Computed values

Crystal	Symmetry	Theory	Result
Ba3Pb2Cl10 (barium lead chloride)	R-3m, no. 166	r²SCAN shifted to the HSE06 gap + SOC	long-wavelength refractive index 1.88; clamped-ion dielectric permittivity ε(∞) 3.54; real refractive index (589 nm) 1.93; long-wavelength birefringence 0.003; birefringence Δn at 589 nm 0.002; constringence 23
K2Cu2PdBr6 (potassium copper palladium bromide)	C2/m, no. 12	r²SCAN+rVV10 shifted to the HSE06 gap	long-wavelength refractive index 2.17; clamped-ion dielectric permittivity ε(∞) 4.71; real refractive index (589 nm) 3.23; long-wavelength birefringence 0.494; birefringence Δn at 589 nm 2.315; threshold energy for direct absorption of 1 per micrometer 1.84 eV
MgPuN2	C2/m	r²SCAN shifted to the HSE06 gap	long-wavelength refractive index 2.89; clamped-ion dielectric permittivity ε(∞) 8.37; real refractive index (589 nm) 3.34; long-wavelength birefringence 0.322; birefringence Δn at 589 nm 0.864; threshold energy for direct absorption of 1 per micrometer 1.96 eV
Mg2Ga2Se5 (magnesium gallium selenide)	P-3m1, no. 164	r²SCAN+rVV10 shifted to the HSE06 gap	long-wavelength refractive index 2.53; clamped-ion dielectric permittivity ε(∞) 6.38; real refractive index (589 nm) 2.73; long-wavelength birefringence 0.132; birefringence Δn at 589 nm 0.276; threshold energy for direct absorption of 1 per micrometer 2.11 eV